DFT results

- amorphous InGaZnO$_{4}$ capped with amorphous HfO$_{2}$, O atom (bonded to 1 Ga at 1.80 Å, 1 Hf at 1.98 Å and 1 In at 2.23 Å; 2.2 Å from the defect's centre; 0.8 Å into the amorphous InGaZnO4 from the interface) at an O vacancy (charge +2; 0.9 Å into the amorphous InGaZnO4 from the interface) in a stack: r2SCAN ΔSCF on HSE06 geometries (remark: atoms' shifts narrowly missed their lab check; one small model of the interface; includes a wider rearrangement of the stack) O 1s chemical shift relative to the same atom in the absence of the defect 0.34 eV
- amorphous In-Ga-Zn-O (In:Ga:Zn = 2:3:1), O atom (neighbours Ga at 1.85 Å (which has 4 O), Ga at 1.86 Å (4 O), Zn at 2.01 Å (4 O)), pristine, quenched model 5: HSE06 ΔSCF on r2SCAN geometries (remark: not checked against measurements; a learned potential made the glass) ΔE$_{B}$(O 1s) with respect to the pristine-film O average 0.08 eV